At the transition-state theory on optB88-vdW//r2SCAN+rVV10 (no better than guessing on published processes) level, the initial uptake of methoxo(methyl)bis(methylcyclopentadienyl)hafnium with no inhibitor on Si(100)-(2×1) with one OH and one H on each dimer, all OH on the same side of the row, versus amorphous SiO2 with 4.1 OH per nm² (gas-phase precursor at a pressure of 10 Pa) (remark: r2SCAN+rVV10 missed its lab check on sticking probabilities; first steps on ideal surfaces, not a film's selectivity; one patch of a glass that a learned potential made; the reference surface relaxed to a lower form; the slab has a lower form; this approach missed its lab check on selectivity) shows a log10 of the adsorption rate ratio hydroxylated Si/SiO2 at 150 °C of -0.4, a log10 of the adsorption rate ratio hydroxylated Si/SiO2 at 250 °C of -1.8 and a log10 of the adsorption rate ratio hydroxylated Si/SiO2 at 350 °C of -2.8.